First-principles data

1. InGaAs2, recoiling As atom, CuAu-ordered zinc blende structure, bonded to 2 Ga and 2 In, 144-atom cell at 0 K, kicked about 3° off [111], 70° from pointing at a bonded neighbour, on a line that passes 2.2 Å from the As atom 3.3 Å ahead, one trajectory after a recoil of 9.95 eV: r2SCAN molecular dynamics elapsed time t at peak PE 210.8 fs, PKA displacement magnitude Δr at maximum E_pot 3.49 angstrom, As–As distance of closest approach in the simulation cell 2.30 angstrom, As–Ga distance of closest approach in the simulation cell 2.34 angstrom, As–In distance of closest approach in the simulation cell 2.45 angstrom, Ga–Ga distance of closest approach in the simulation cell 3.70 angstrom